Simulation summary

We ran RPBE on r²SCAN+rVV10 geometries on one Y atom on free-standing monolayer 1H-MoS2 with three empty S columns about one ring (remark: the same calculation in r2SCAN+rVV10 missed its lab check) and found that its E_ads at the most favorable site, referenced to the isolated atom, positive for binding is 5.69 eV, its penetration transition-state energy vs. free atom is -2.25 eV, its energy of the lowest-energy site referenced to the adatom on the pristine sheet is -3.90 eV and its energy change from an adatom on the pristine sheet to the transition state for crossing the sheet is -0.46 eV.
When one H2 molecule in amorphous SiO2 (low density) (at one cell's bottleneck, in a ring of 9 Si and 9 O atoms, centred 2.68 Å from the nearest atom of the undisturbed glass, closest contact H to O 2.52 Å) is calculated with transition-state theory on r²SCAN+rVV10 (remark: not checked against measurements; the glass is a bond-switching model; may be far too high, as there is hardly a barrier; one of the path's saddles is unconfirmed, so the barrier may be too low; uncertain by an order of magnitude or more; a real film may be far more permeable), the log10 P at 25 °C for that cell (dilute-gas permeability P in mol/(m·s·Pa)) is -12.7, the log10 P at 200 °C for that cell (dilute-gas permeability P in mol/(m·s·Pa)) is -12.4, the log10 P at 400 °C for that cell (dilute-gas permeability P in mol/(m·s·Pa)) is -12.2 and the log10 P at 900 °C for that cell (dilute-gas permeability P in mol/(m·s·Pa)) is -11.9.
We ran ωB97M-V//ωB97X-D3(BJ) on the dissociative (e,2e) reaction of gas-phase CoOI2 leading to neutral CoI2 and the O⁺ ion (remark: not checked against measurements; a ground state's spin is unsure) and found that its thermochemical threshold at 0 K is 15.41 eV.
We ran HSE06 on r²SCAN+rVV10 geometries on a freestanding polar orthorhombic (Pmn2_1) HfO2 (100) slab with 3 cation layers (indexed on a 3.4 × 5.1 × 3.8 Å cell, bare) (remark: not checked against measurements; it may have no barrier to the lower form; only metastable; the k-mesh can miss a band edge) and found that its electron affinity (EA) based on the bulk conduction band edge, averaged over the top and bottom surfaces is 1.24 eV.
We ran RPBE//rev-vdW-DF2 on IrHF5 on the (111) surface of iridium (remark: the same calculation in rev-vdW-DF2 missed its lab check; some starts fell apart, so it may be short-lived) and found that its formation energy, ΔE_form, using solid Ir, HF gas and H2 gas as references is 3.88 eV.
We ran ωB97X-D3(BJ) on gaseous SiF(NH2)2⁻ (singlet, anion of: diamidofluorosilicon) and found that its d(Si–F) is 1.723 Å, its center–ligand internuclear distance R(Si–N) is 1.805 Å, its θ(F–Si–N) is 99 ° and its N–Si–N angle is 97 °.
When the reaction SiH2* → Si* + H2(g) (elimination from an adsorbed fragment; the group's H leaves with one of its own H atoms) bridging the two atoms of one dimer (Si and Si) on otherwise uncovered silicon (001) surface with 2×1 periodicity (2.36 nm² cell) is calculated with r²SCAN+rVV10, the ZPE contribution to the activation energy is -0.10 eV and the zero-point energy correction to the reaction energy to the separated products is -0.15 eV.
When one added water molecule (whole or as two hydroxyls) in amorphous In-Ga-Zn oxide (In:Ga:Zn = 3:1:2) (at a site beside a void where it rests at charge 0 as two hydroxyls, with O bonded to Zn at 1.90 Å, Zn at 1.96 Å, and O bonded to Zn at 1.93 Å, Zn at 2.04 Å, Zn at 2.13 Å) is calculated with HISS (remark: a learned potential made the glass; not checked against measurements, and a related check on crystals missed; one site in one model; includes a lasting rearrangement of the glass), the energy of the dissociated state (two OH groups) relative to the molecular state is -1.42 eV.